InBiSb2Te6, sheet / rSCAN (remark: doubtful: it includes the strain energy of another functional's geometry) / alloy formation energy referenced to the corresponding BiSbTe3 and InSbTe3 sheets: 4.534 meV atom⁻¹